DFT results

Crystal; Space group; Functional; Electron band mass [mₑ]; expt.
rhombohedral zinc monoselenide (ZnSe); R3m; PBE+D4; 0.10; ZnSe (F-43m): electron mass 0.14 m_e (298 K)